* face-centered cubic titanium, (110)-oriented surface, 7.2 Å film: PBE (remark: doubtful: it includes the strain energy of another functional's geometry) γ_surf 1.88 J/m2; vs lab value: Ti (phase not stated): mean surface energy 1.7 J/m² (high temperature, printed temperature unit doubtful)
* tetragonal rutile tin dioxide, (100)-oriented surface, 9.6 Å film: PET-OMat-S+D3(BJ) (machine-learned potential) γ_surf 1.44 J/m2
* monoclinic Ir3Rh (C2/m, monoclinic), (010)-oriented surface, 8.1 Å film: PBE (remark: doubtful: it includes the strain energy of another functional's geometry) γ_surf 3.19 J/m2
* pyrite-type magnesium ditelluride, (111)-oriented surface, 4.1 Å film: LAK (remark: doubtful: it includes the strain energy of another functional's geometry) γ_surf 0.77 J/m2
* C40 tantalum disilicide, (0001)-oriented surface, 11.0 Å film: LDA (remark: doubtful: it includes the strain energy of another functional's geometry) γ_surf 2.84 J/m2
* monoclinic Al4P2AsSb (Cm, monoclinic), (010)-oriented surface, 4.1 Å film: r2SCAN+rVV10 (remark: doubtful: it includes the strain energy of another functional's geometry) γ_surf 0.74 J/m2
* tetragonal Cd3F2Br4 (I4/mmm, tetragonal), (100)-oriented surface, 15.8 Å film: PBEsol γ_surf 0.11 J/m2
* hcp rhenium (P63/mmc, hexagonal), (11-20)-oriented surface, 5.5 Å film: r2SCAN (remark: doubtful: it includes the strain energy of another functional's geometry) γ_surf 3.33 J/m2
* tetragonal NaAlSi (P4/nmm, tetragonal), (100)-oriented surface, 12.3 Å film: PET-MAD-S 1.6 (machine-learned potential) γ_surf 0.70 J/m2
* TaWO4 (Cmmm), (010) surface, 14.2 Å film: PBE γ_surf 1.20 J/m2
* orthorhombic Mg2ZnO3 (Immm, orthorhombic), (001)-oriented surface, 9.0 Å film: PET-OMat-S (machine-learned potential) γ_surf 2.01 J/m2
* NaCl-type hafnium carbide, (001)-oriented surface, 13.9 Å film: RPBE (remark: doubtful: it includes the strain energy of another functional's geometry) γ_surf 1.63 J/m2; vs lab value: HfC (phase not stated): mean surface energy 2.13 J/m² (1723 K, multiphase equilibrium)
* 2H-copper indium oxide, (11-20)-oriented surface, 6.6 Å film: MACE-MPA-0+D3(BJ) (machine-learned potential) γ_surf 1.09 J/m2
* cubic PdAu (Pm-3m, cubic), (110)-oriented surface, 6.8 Å film: PBE γ_surf 1.14 J/m2
* rhombohedral ScInO3 (R3c, rhombohedral), (11-20)-oriented surface, 5.4 Å film: LDA γ_surf 1.43 J/m2
* monoclinic CoPdGeSi (P21, monoclinic), (100)-oriented surface, 4.7 Å film: PBEsol γ_surf 1.10 J/m2
* LiAgF4 (P21/c), (001) surface, 4.0 Å film: PBEsol γ_surf 0.22 J/m2
* rhombohedral GaBSb2 (R3m, rhombohedral), (11-20)-oriented surface, 6.1 Å film: MS2 (remark: doubtful: it includes the strain energy of another functional's geometry) γ_surf 0.48 J/m2
* orthorhombic TiPdSi2 (Pmc21, orthorhombic), (010)-oriented surface, 9.5 Å film: PET-OMAD-S (machine-learned potential) γ_surf 1.46 J/m2
* dhcp Pd (P63/mmc), (10-10) surface, 4.7 Å film: PBE (remark: doubtful: it includes the strain energy of another functional's geometry) γ_surf 1.47 J/m2; vs lab value: Pd (fcc, Fm-3m): mean surface energy 2.1 J/m²
* tetragonal Zr2Ga (I4/mcm, tetragonal), (101)-oriented surface, 6.3 Å film: r2SCAN (remark: doubtful: it includes the strain energy of another functional's geometry) γ_surf 1.83 J/m2
* FeCoAs2 (Pmn21), (010) surface, 5.2 Å film: MACE-MPA-0 (machine-learned potential) γ_surf 1.21 J/m2
* rhombohedral FeNiAs4 (R-3m, rhombohedral), (11-20)-oriented surface, 4.1 Å film: RPBE (remark: doubtful: it includes the strain energy of another functional's geometry) γ_surf 0.30 J/m2
* CsCl-type MgRh (Pm-3m, cubic), (110)-oriented surface, 6.5 Å film: PW91 (remark: doubtful: it includes the strain energy of another functional's geometry) γ_surf 1.56 J/m2